formula; symmetry; case; method; result; measured
AlInSc3N5; #44; (001) plane strained biaxially by +1.5%, remaining dimensions unchanged; PET-OMat-S (machine-learned potential); "E_strain 7.409 meV atom⁻¹; mean in-plane stress σ_∥ (positive = tensile) 6.752 GPa"; -
rutile titanium dioxide; #136; (001) plane strained biaxially by +1.5%; GGA-PBEsol; calculated VBM–CBM gap 1.82 eV; unstrained TiO2 (rutile, P42/mnm): band gap = 3.05 eV (approximate)